Computed values

We ran hybrid DFT (HSE06) on the (111) surface of Pd2Ni6N in Fm-3m (8.4 Å film) and found that its calculated band gap is 0.00 eV.

We ran MACE-MPA-0 (machine-learned potential) on Ag2Ga2GeO6 in C2/m and found that its E_form is -1.45 eV atom⁻¹.

We ran DFT-PBEsol on a neutral Cr vacancy in Ta2CrRu in Fm-3m (32-atom cell) and found that its density of states N(E) averaged over approximately E_F ± 0.4 eV is 0.434 states/eV per atom.

We ran DFT-PBEsol on NaAgGa2Te4 in I-4 and found that its average electron effective mass is 0.10 m_e.

We ran SevenNet-0 (machine-learned potential) on Sr2Na4Se3S in Cm and found that its mean atomic volume is 27.5 Å³ per atom.

When HfAg5 in P4/mmm is calculated with SevenNet-0 (machine-learned potential), the Hill-averaged shear modulus G_H is 14.30 GPa, the polycrystalline Young's modulus (Hill) is 40.74 GPa, the elastic tensor component C11 is 98.89 GPa, the elastic tensor component C12 is 80.26 GPa, the elastic tensor component C13 is 88.87 GPa and the elastic tensor component C33 is 106.4 GPa.

When an Al_i^× center in TiAl in P3m1 (40-atom host supercell, Al-rich regime) is calculated with DFT-PBEsol (remark: doubtful: a label or description may not fit the structure that was computed), the ΔE_f is 2.28 eV.

When the Nb2Sn3(010) surface in Cmce (film 10.1 angstroms in thickness) is calculated with hybrid DFT (HSE06), the density of states N(E) averaged over approximately E_F ± 0.2 eV is 0.455 states/eV per atom.

When perovskite InCrO3 is calculated with PET-OMat-S (machine-learned potential) (remark: not the ground state), the mean atomic volume is 11.0 Å³ per atom.

We ran HISS on the BaBePH(11-20) surface in P3m1 (film 17.9 angstroms in thickness) and found that its calculated minimum direct band gap is 2.698 eV.

When a Ga_In center in CaAu2In in P63/mmc (1 in every 8 substituted) is calculated with DFT-PBEsol, the substitution energy E_sub is 0.09 eV.

We ran PET-OMAD-S (machine-learned potential) on Hf5TaAg2 in P-4m2 and found that its E_form is 0.09 eV atom⁻¹.

We ran DFT (r2SCAN) on a V_I^× center in Cu2ZnI4 in I-42m (cell size N_atoms = 35) and found that its total magnetic moment per cell is 1 μ_B and its highest spin magnetic moment among all atomic sites is 0.353 μ_B.

We ran SOGGA on the V11Cr(010) surface in Cmmm (film 18.8 angstroms in thickness) (remark: doubtful: it includes the strain energy of another functional's geometry) and found that its surface formation energy is 2.83 J/m2.

When a sheet of LaHCl2 in R3m (3 layers) is calculated with HSE06+D3 (remark: doubtful), the IP is 8.35 eV.

We ran r²SCAN+rVV10 on a neutral Sc interstitial in Sc10Ga3Bi3 in P-62m (32-atom cell) and found that its density of states N(E) averaged over approximately E_F ± 0.4 eV is 0.849 states/eV per atom.

When a V_Mg^× center in MgRuSi4 in Fmmm (24 atoms per supercell, pure elements as reference) is calculated with WC (remark: doubtful: it includes the strain energy of another functional's geometry), the ΔE_f is 1.24 eV.

We ran MVS on a neutral Al interstitial in NiAg2Al3 in P-6m2 (24-atom cell) and found that its density of states N(E) averaged over approximately E_F ± 0.4 eV is 0.306 states/eV per atom.

When a Sb_Se center (site 1 of 2) in MgGaAlSe2Te2 in P1 (1 in every 10 substituted) is calculated with hybrid DFT (HSE06), the calculated widest DOS gap near the Fermi level E_F is 1.262 eV, the calculated E_LUMO − E_HOMO is 1.262 eV, the total magnetic moment per cell is 1 μ_B and the highest spin magnetic moment among all atomic sites is 0.348 μ_B.

When a Sn_Mo center in MoN in P3m1 (1 in every 18 substituted) is calculated with optPBE-vdW (remark: doubtful: it includes the strain energy of another functional's geometry), the substitution energy E_sub is 3.31 eV.

We ran DFT (r2SCAN) on Sc5CoAg4 in P4/mmm and found that its calculated band gap is 0.00 eV.

We ran r²SCAN+D3(BJ) on a Sr_i^× center in ordered Ba0.5Sr0.125Ca0.375 in P4/mmm (cell size N_atoms = 32) and found that its density of states N(E) averaged over approximately E_F ± 0.4 eV is 1.436 states/eV per atom.

When the (100) surface of CdHg2Te3 in I-4m2 (4.6 Å film) is calculated with hybrid DFT (HSE06), the E_vac − E_CBM is 3.51 eV.

When Ag2La4HgSn in Pmmm is calculated with hybrid DFT (HSE06), the E_form is -0.50 eV atom⁻¹.

We ran r²SCAN+rVV10 on Ta3Mn in Pm-3n and found that its density of states N(E) averaged over approximately E_F ± 0.4 eV is 0.991 states/eV per atom.

When Y5N in R-3m is calculated with DFT (r2SCAN), the density of states N(E) averaged over approximately E_F ± 0.2 eV is 1.000 states/eV per atom.

We ran DFT (r2SCAN) on a Zn_Ni center in MnPdNiAu in I-4m2 (1 in every 8 substituted) (remark: doubtful) and found that its a is 3.928 Å, its cell length c is 7.494 Å, its ⟨d_NN⟩ (dopant site, 12-fold coordination) is 2.757 Å and its atomic volume change ΔΩ/Ω_0 is 0.582 %.

When Tl2MnSnTe4 in I-42m is calculated with DFT (LDA) (remark: not the ground state), the highest spin magnetic moment among all atomic sites is 4.649 μ_B.

We ran hybrid DFT (HSE06) on the Fe2Co3(0001) surface in R-3m (film 4.0 angstroms in thickness) and found that its calculated band gap is 0.00 eV.

When a F_S center (6-fold site) in V3S4 in P63/m (1 in every 16 substituted) is calculated with DFT-PBEsol (remark: doubtful: the cell isn't fully relaxed), the density of states N(E) averaged over approximately E_F ± 0.4 eV is 0.581 states/eV per atom.

We ran PET-OMat-S (machine-learned potential) on a V_Al^× center (site 1 of 3) in TiAl5 in Cmmm (36-atom host supercell, Al-rich regime) and found that its ΔE_f is 1.23 eV.

We ran PET-OMAD-S (machine-learned potential) on NbMoS4 in Cm (remark: doubtful: it includes the strain energy of another functional's geometry) and found that its E_form is -1.06 eV atom⁻¹.